Q: What does r2SCAN meta-GGA give for the GaP(110)–LuB2 interface?
A: The specific interface energy γi is 1.09 J/m².

Q: What does r2SCAN meta-GGA give for the SiGe(100)–MoIr3 interface?
A: The specific interface energy γi is 0.27 J/m².